formula & case & theory & remark & nuclear quadrupole coupling constant for niobium-93 [MHz] \\
\hline
monoclinic HfO$_{2}$ & Nb–C complex (Nb$_{Hf}$–C$_{O}$), charge 0, spin 1/2, on the O site with 4 Hf at a mean 2.20 Å, about C1 symmetry, nucleus: Nb with 6 O at 1.95 to 2.30 Å and 1 C at 2.00 Å, part of the defect, 2.0 Å from the atom with the most spin & DD-PBE0 on HSE06 geometries & not checked against measurements; this charge is never the stable one & 100 \\